DFT results

AgGaS5Zn3 (P1), Ag-on-Zn antisite (AgZn), 1a (0.01, 0.79, 0.41), allowed μi giving the lowest defect ΔHf / r2SCAN with HSE06 band edges (remark: further charges may be stable) / midgap formation energy: 0.00 eV
Li3BO3 (P21/c), Co on Li's site, site 4e at 0.01 0.23 0.48, in the growth that favours it most / r2SCAN with HSE06 band edges / midgap formation energy: 1.78 eV
LuCuO3 (Pnma), Cu and Lu on each other's sites, charge: 0 / r2SCAN (remark: ends as another defect, in which an exchanged atom lies far from the site that it was given) / formation energy of a pair of neighbouring anti-site defects: 2.79 eV
HfO2 (Pca21), Ta–Y complex (TaHf–YHf) / PBE0 (remark: some electrons of Ta_Hf–Y_Hf(-4) may be the host's own; some electrons of Ta_Hf(-3) may be the host's own) / Eb for Ta_Hf³⁻ + Y_Hf¹⁻ → (Ta_Hf–Y_Hf)⁴⁻ (positive means attraction): -0.25 eV
Lu2Mo3O12 (Pbcn), Lu interstitial (Lu_i), growth conditions giving the lowest defect formation energy / r2SCAN with HSE06 band edges / midgap formation energy: 0.71 eV
As22Ba13Si6Sn8 (I-42m), La incorporated on the Ba sublattice (LaBa), 16j site at (0.13, 0.37, 0.58), most favorable growth conditions for the defect / r2SCAN+rVV10 with HSE06 band edges (remark: further charges may be stable) / formation energy in the +1 charge state with the Fermi level at the valence band maximum: 0.07 eV / formation energy in the -1 charge state with the Fermi level at the valence band maximum: 2.14 eV
PrHo3S6 (P21/m), (100) surface, ending in S over Ho, from the bulk band edges / HSE06 (remark: 4f levels left out) / valence band maximum below the vacuum level: 5.67 eV
CaO3Ti(001) surface (Cmcm), outermost layer Ca2O2, subsurface O, from the bulk band edges / HSE06 / electron affinity (EA): 1.26 eV
GaInO4Zn (R3m), Se incorporated on the O sublattice (SeO), 3a (0, 0, 0.36), allowed μi giving the lowest defect ΔHf / r2SCAN with HSE06 band edges (remark: further charges may be stable) / formation energy in the +4 charge state with the Fermi level at the valence band maximum: -1.88 eV / formation energy in the +3 charge state with the Fermi level at the valence band maximum: -0.71 eV / formation energy in the +2 charge state with the Fermi level at the valence band maximum: -0.06 eV / formation energy in the +1 charge state with the Fermi level at the valence band maximum: 0.88 eV / formation energy in the 0 charge state with the Fermi level at the valence band maximum: 2.10 eV
ZrW4O12 (I4/mmm) / r2SCAN / density of states at the Fermi level with spin-orbit coupling: 0.26 per eV per atom / cohesive energy per atom with spin-orbit coupling (SOC): 6.51 eV atom⁻¹
CuInSSe (Cc), N incorporated on the S sublattice (NS), growth conditions giving the lowest defect formation energy / r2SCAN with HSE06 band edges / midgap formation energy: 2.65 eV
rhombohedral LaGaO3 (R-3c), interstitial H / HSE06 / transition level (1−/1+) above Ev: 4.14 eV / transition level (1−/1+) below Ec: 1.33 eV
anatase O2Ti, migration of the F interstitial, 1- charge state / HSE06 / migration barrier for 3D percolation: 0.20 eV
Ca3Hf4O12Sr (Pm), Al incorporated on the Hf sublattice (AlHf), Wyck. 2c, x/a = 0.99, y/b = 0.25, z/c = 0.46 / r2SCAN with HSE06 band edges (remark: further charges may be stable) / acceptor level (1−/0) above Ev: 1.28 eV / acceptor level (1−/0) below Ec: 4.79 eV
AlBBaF2O3 (P-62c), O-on-F antisite (OF) / r2SCAN with HSE06 band edges / donor level (0/1+) above Ev: 1.69 eV / donor level (0/1+) below Ec: 6.61 eV / acceptor level (1−/0) above Ev: 2.91 eV / acceptor level (1−/0) below Ec: 5.39 eV
NbPt2Ti5(100) surface (P-4m2), outermost layer TiNbPt, subsurface Ti / r2SCAN / work function φ: 4.33 eV
PbSe(001) surface (Cmcm), outermost layer half a plane of PbSe, subsurface PbSe, from the bulk band edges / HSE06 / electron affinity (EA): 3.71 eV; vs experimental value: PbSe (Fm-3m): electron affinity 4.2 eV
AlBa2InSe5(010) surface (Cmc21), outermost layer Se, subsurface Se and Al / r2SCAN+rVV10 / position of filled surface states above the valence band edge: 0.76 eV / tensile surface stress τ averaged over in-plane directions: 0.0 N/m
Rb2ZnH4 (Pnma), (100) surface, ending in Rb over H / r2SCAN / surface energy σ: 0.30 J/m2
FI2Mn (P-1) / r2SCAN+U+rVV10 / enthalpy of formation: -1.29 eV atom⁻¹
orthorhombic PdSe2, neutral vacancy on the Se sublattice (VSe), under selenium-rich conditions / r2SCAN+rVV10 / defect formation energy: 2.13 eV
Ba3OSi(100) surface (Pnma), outermost layer 2 Ba, subsurface Si, from the bulk band edges / r2SCAN+rVV10 (remark: The ionisation energy lies outside the usual range, so it may be wrong) / electron affinity (EA): 1.36 eV
Ruddlesden–Popper O10Ru3Sr4 (Cmce), neutral vacancy on the O sublattice (VO), 8f (0, 0.2, 0.3), under oxygen-rich growth conditions / r2SCAN / formation energy before geometry optimization: 4.19 eV / change in net magnetic moment: 0.0 Bohr magnetons
Ca6SeTe5(010) surface (C2/m), outermost layer Ca2Te2, subsurface Ca2TeSe, from the bulk band edges / HSE06 / electron affinity (EA): 2.90 eV